DFT results

Crystal; Case; Theory; Result
InGaAs2; recoiling As atom, CuAu-ordered zinc blende structure, bonded to 2 Ga and 2 In, 144-atom cell at 0 K, kicked about 3° off [1-11], 5° from pointing at a bonded neighbour, on a line that passes 0.2 Å from the Ga atom 2.5 Å ahead, one trajectory after a recoil of 9.95 eV; r2SCAN molecular dynamics; "distance of the struck atom from its site (at 61.89 fs) 0.61 Å; distance of the struck atom from its site (at 90.39 fs) 0.21 Å; distance of the struck atom from its site (at 137.12 fs) 0.17 Å; distance of the struck atom from its site (at 204.62 fs) 0.40 Å; distance of the struck atom from its site (at 302.12 fs) 0.20 Å; distance of the struck atom from its site (at 452.12 fs) 0.54 Å"
HfO2; hafnium recoil atom, monoclinic (baddeleyite), β = 99° with a < b < c, 7-coordinated by O, N = 192, T = 0 K, recoil roughly 3° off a bond, towards that neighbour, 3° from the direction to a bonded neighbour, 112° from the c axis, 0.2 Å miss distance from the O atom 2.0 Å ahead, one trajectory, recoil energy 51.4 eV; r2SCAN molecular dynamics; "distance of the struck atom from its site (at 92.81 fs) 2.91 Å; distance of the struck atom from its site (at 139.21 fs) 3.14 Å; distance of the struck atom from its site (at 206.61 fs) 3.28 Å; distance of the struck atom from its site (at 311.6 fs) 3.07 Å; distance of the struck atom from its site (at 465.35 fs) 2.50 Å; distance of the struck atom from its site (at 694.09 fs) 1.93 Å"